Calculated properties

Co in place of one Ru atom 2.3 Å below the Ru(10-11) surface; rev-vdW-DF2 (remark: this method missed its lab check on pure metals; its moment differs between functionals, so its structure may too; a lower magnetic state may have been missed); substitution energy (Co taken from ferromagnetic solid Co, Ru returned to solid Ru): 0.43 eV